Simulation summary

[r²SCAN molecular dynamics] Cl-terminated Si0.5Ge0.5(100)-(2×1) (one Cl per dimer atom), one impact of a neutral 50 eV Ar atom, incident at 55° from the normal, on a line that passes 1.64 Å from Cl 2.0 Å above the top and 1.44 Å from Cl 1.9 Å above the top, slab at 0 K (remark: not checked against measurements; a longer run might end differently; one trajectory, not a mean): count of broken slab bonds among the remaining atoms after relaxation = 3, count of newly formed bonds among the remaining slab atoms after relaxation = 3
[r²SCAN molecular dynamics] uncovered TiN(100) substrate, one impact of a neutral 50 eV Ar atom, impacting along the normal, in-plane distances 0.63 Å from the uppermost N and 1.49 Å from Ti 0.2 Å below the top, at 0 K (remark: not checked against measurements; one trajectory, not a mean): number of substrate bonds left broken = 0.00
[r²SCAN molecular dynamics] monolayer WSe2, one impact of a neutral 15 eV Ar atom, θ = 0°, impact point 0.1 Å from the topmost atom, Se, trajectory 0.10 Å from top-level Se and 1.81 Å from W lying 1.7 Å beneath the top, T = 0 K (remark: not checked against measurements; one trajectory, not a mean): number of substrate bonds left broken = 0.00